Calculated properties

thermal ALD of Cu on Cu(111) from Cu(P(CH3)3)Cp, then O2, then NH3 (doses: 10 Pa for 2 s then 100 Pa for 10 s then 100 Pa for 10 s, with 5 s purges) was studied in a mean-field microkinetic model on RPBE//rev-vdW-DF2 (worse than guessing on published processes) (remark: this model missed its lab check; the precursor already loosens a ligand as it lands; the model has no sink for the precursor's carbon, so any that stays limits growth; saturation is unsure, as dense layers rebuild the surface; no growth of Cu; that may be false, as this functional puts deposition too far uphill), where its net Cu atom uptake per ALD cycle at 300 °C equals 0.00 atoms/nm² and its net Cu atom uptake per ALD cycle at 400 °C equals 0.0099 atoms/nm².
Within HSE06, the complex formed by a Li interstitial defect and a substitutional Ca impurity at the Hf site in monoclinic HfO2 (charge 0, spin 1/2, about C1 symmetry, nucleus: O with 3 Hf at 2.11 to 2.15 Å and 1 O at 2.29 Å, 2.29 Å from the atom with the most spin) (remark: this charge is never the stable one) is found to have a ¹⁷O isotropic hyperfine coupling constant of -57.3 MHz, a ¹⁷O dipolar hyperfine coupling T (A∥ = a_iso + 2T) of -62.5 MHz, a ¹⁷O nuclear quadrupole coupling e²Qq/h of -6.11 MHz, an asymmetry of the EFG tensor of 0.25, a site spin magnetisation (Voronoi-cell integration) of 0.383 electrons and a l = 0 projected spin population in the atom's PAW sphere of 0.010 electrons.
Within r²SCAN+rVV10, the band of the symmetric Ru-C stretch of CH bonded to two C and Ru (one mode per cell) at the reacting site after the step Ru(EtCp)2 → C14H17Ru* + H* (Ru(EtCp)2 dissociates at a C-H bond of an ethyl's CH3) on pristine Ir(111) slab (supercell cross-section 1.0 nm²) (remark: not checked against measurements; the product may have lower forms) is found to have a per-cell infrared absorption intensity for light polarized normal to the surface of 9.1 km/mol.
O trapped at a vacancy of Mo in MoSi2 (space group I4/mmm) (O next to 3 Si) was studied in r²SCAN, where its net Bader charge of oxygen equals -1.71 e and its QTAIM atomic basin volume of O equals 11.3 Å3.
Within RPBE//rev-vdW-DF2, the reaction ScCp3(g) + 63/5 Al(CH3)2Cl(g) → Al3Sc(s) + 33/10 AlCp(g) + 63/10 Al(CH3)Cl2(g) + 3/2 H2(g) + 87/5 CH3(g) (remark: this method missed its lab check, putting depositions too far uphill) is found to have an electronic reaction energy ΔEr of 34.16 eV, a free energy of reaction, ΔGr, at 200 °C and a partial pressure of 1 bar for each gas of 23.28 eV, a free energy of reaction, ΔGr, at 300 °C and a partial pressure of 1 bar for each gas of 21.41 eV and a free energy of reaction, ΔGr, at 400 °C and a partial pressure of 1 bar for each gas of 19.56 eV.
An O atom (of a hydroxyl; neighbours Zn at 2.01 Å (which has 5 O), Ga at 2.16 Å (5 O), In at 2.31 Å (5 O); H at 0.967 Å; 0.97 Å from the defect) at interstitial H (charge -1; as a hydroxyl; nearest metals Zn at 2.4 Å, In at 2.5 Å, In at 2.5 Å, Ga at 2.7 Å and Ga at 2.7 Å) in amorphous 2:3:1 indium-gallium-zinc oxide was studied in r²SCAN (remark: such values missed their lab check; a learned potential made the glass; metals trap two of the electrons, and in HSE06 such forms are almost never as stable as charge +1), where its oxygen-17 quadrupolar coupling C_Q equals -6.71 MHz and its asymmetry ηQ of the quadrupole coupling tensor equals 0.29.
The reaction Sr* + 2 F* + Ga(NMe2)3(g) → Sr vacancy + SrF(NMe2)(g) + GaF(NMe2)2(g) at a top Sr atom (originally bonded to 7 F) on SrF2(111) slab (1.29 nm^2 surface supercell) was studied in RPBE//r²SCAN+rVV10 (remark: r2SCAN+rVV10 missed its lab check on which materials etch), where its net reaction energy per atom removed equals 5.83 eV.
Within HSE06, interstitial Ti in diamond-cubic Ge (space group Fd-3m) (at the measured lattice, charge +2, spin 1, about C3v symmetry, nucleus: Ge with 4 Ge at 2.44 to 2.57 Å and 1 Ti at 2.58 Å, 2.58 Å from the atom with the most spin, mean of 3 alike) is found to have a site spin magnetisation (Voronoi-cell integration) of 0.007 electrons, a l = 0 projected spin population in the atom's PAW sphere of -0.005 electrons, an integrated p spin density inside the atomic PAW sphere of -0.018 electrons and a d-orbital spin population in the atom's PAW sphere of 0.011 electrons.
The reaction SnI3* + F* → Sn vacancy + SnFI3(g) at a top Sn atom (originally bonded to 6 F) on SnF4(001) slab (1.65 nm^2 surface supercell) was studied in rev-vdW-DF2//r²SCAN+rVV10 (remark: not checked against measurements; a state may be metastable), where its energy cost of releasing the etch product from the surface into the gas phase equals 1.73 eV.
Within optB88-vdW//rev-vdW-DF2, the reaction Rh(cod)(Cp)* → Rh(cyclo[CCHCHCHCH])(cod)* + H* on Rh(211) precovered with 7.9 O per nm² (1.78 nm² cell, cod: 1,5-cyclooctadiene) (remark: the same calculation in rev-vdW-DF2 missed its lab check on clean surfaces' barriers; the surface itself rearranges; the layer rearranges into a higher form than its reference, and a lower one may exist; an adsorbate's ring lies on the surface, and has nearly left its metal) is found to have a forward barrier Ea,fwd, referenced to the adsorbed reactant of 1.08 eV.
The recoil ejection of F from the surface of OH-bearing amorphous Al2O3 in reconstructed form, with HF added at 0.9 per nm² (F bonded to 1 surface Al atom and 0.72 Å lower than the highest atom, initial velocity along the outward normal, 1.11 nm² supercell, T = 0 K) was studied in r²SCAN molecular dynamics (remark: not checked against measurements; a learned potential made the glass), where its estimated outward translational energy of the desorbed F atom after a recoil of 8.697 eV equals 0.34 eV and its estimated outward translational energy of the desorbed F atom after a recoil of 10.32 eV equals 2.22 eV.
Within HSE06, Mg on Al's site next to N on O's site in rhombohedral LaAlO3 (space group R-3c) (in its lowest form at each charge) (remark: rough, as the host's stress is far from linear; it may have changed its form; not checked against measurements) is found to have a change in defect formation energy at -2% biaxial strain in the (001) plane for charge state +2, with the Fermi level at the VBM of 1012 meV.